DFT results

formula; space group; theory; remark; energy of mixing from LaYSeS and LaLuSeS in the R3m structure [meV/atom]
La3YLu2Se3S3; Cm; optB86b-vdW; doubtful: it includes the strain energy of another functional's geometry; 1.216